Calculated properties

compound & space group & case & theory & B$_0$ [GPa] \\
\hline
Mn5B3 & I4/mcm & - & r2SCAN & 192 \\
CuHgO2 & I41/a & - & r2SCAN+U & 88 \\
Mg3Fe13V8O32 & C2/m & - & r2SCAN & 194 \\
orthorhombic titanium niobium carbide Ti$_2$NbC$_3$ & Pnma & - & r2SCAN & 281 \\
cubic iron germanide Fe$_3$Ge & Pm$\bar{3}$m & - & r2SCAN & 167 \\
tetragonal magnesium ruthenium oxide MgRu$_2$O$_6$ & P4$_2$/mnm & - & r2SCAN & 203 \\
tetragonal strontium chromium nitride SrCr$_4$N$_4$ & I4/m & - & r2SCAN & 162 \\
tetragonal bismuth titanium nitride BiTi$_3$N$_3$ & P4/nmm & spin-restricted & r2SCAN & 105 \\
cubic AlB$_4$O$_6$N & F$\bar{4}$3m & - & r2SCAN & 278 \\
infinite-layer SrCuO2 & P4/mmm & - & r2SCAN+U+rVV10 & 127 \\
CuFe2Cl6 & Cc & - & r2SCAN+U+rVV10 & 14 \\
Y4AuTe3 & Cmmm & - & r2SCAN+rVV10 & 63 \\
trigonal BeScON & P3m1 & - & r2SCAN & 196 \\
cubic nickel phosphide Ni$_{23}$P$_6$ & Fm$\bar{3}$m & - & PBEsol & 214 \\
CsFe12Si16O48 & P1 & - & r2SCAN+U+rVV10 & 58 \\
rhombohedral calcium palladium germanide Ca$_2$Pd$_3$Ge & R$\bar{3}$m & - & r2SCAN & 99 \\
orthorhombic manganese iron indium oxide MnFeIn$_2$O$_6$ & Pmmn & - & r2SCAN+U & 186 \\
cubic La-Cu-In compound La$_2$CuIn & Fm$\bar{3}$m & - & PBEsol & 53 \\
cubic scandium zinc gallium carbide Sc$_6$ZnGaC$_2$ & Fm$\bar{3}$m & - & r2SCAN & 103 \\
tetragonal titanium chromium germanide TiCrGe & P4/nmm & - & r2SCAN & 126 \\
Mn3P & I4/mmm & - & r2SCAN & 104 \\
TiVFe2Ru4 & P4/mmm & - & r2SCAN & 239 \\
rhombohedral zirconium molybdenum carbide Zr$_4$MoC$_5$ & R$\bar{3}$m & - & r2SCAN & 252 \\
LiPdH3 & Pm-3m & - & r2SCAN & 93 \\